With PBEsol, we obtain for cubic GaMnPd2 (Fm-3m) (at p = 20 GPa) a mean Fermi velocity of 6.283 10⁵ m/s and a largest spin moment on one atom of 3.571 μB.
With SCAN, we obtain for PbSe (Pm-3m) (at 4 GPa) a mean Fermi velocity of 5.426 10⁵ m/s.